Calculated properties

crystal, symmetry, system, functional, remark, surface energy per unit area [J m⁻²]
Ag2HgGeSe2S2(100) slab, C2, -, r2SCAN meta-GGA, may be polar, 0.8
Cu2ZnSnS4, I-42m, (111) surface, r2SCAN meta-GGA, may be polar, 0.6
BiMg2O4(110) slab, Fd-3m, -, r2SCAN meta-GGA, -, 1.1
Ba3Sr3As2N2(10-10) slab, P63/mmc, -, r²SCAN+rVV10, perhaps lowered by a distortion, 0.7
AgZn2BO4(114) slab, I-42m, -, r2SCAN meta-GGA, -, 1.0
Hf2CuSi4, Cmcm, (151) surface, r²SCAN+rVV10, -, 2.1
CuIn3P2Se2(001) slab, P-4m2, -, r²SCAN+rVV10, may be polar, 1.1
VSbO4(010) slab, Pbcn, -, r²SCAN+rVV10, perhaps lowered by a distortion, 0.3
Ga4SnSb2Te(103) slab, I-42m, -, r2SCAN meta-GGA, -, 0.6
CaNb3O6(101) slab, Immm, -, r2SCAN meta-GGA, -, 0.7
NiIr2(001) slab, Immm, NSP calculation, r2SCAN meta-GGA, -, 2.8
Hf4NiIr(100) slab, I422, -, r2SCAN meta-GGA, -, 2.0
orthorhombic TiNiSi, Pnma, "(201) surface, no spin", r2SCAN meta-GGA, -, 2.6
SnSb2Te4(0001) slab, R-3m, -, r²SCAN+rVV10, -, 0.2
Sc4AsSe3(001) slab, I4/mmm, -, r2SCAN meta-GGA, -, 0.6
BaAg6O4(010) slab, Pnna, -, r2SCAN meta-GGA, -, 0.7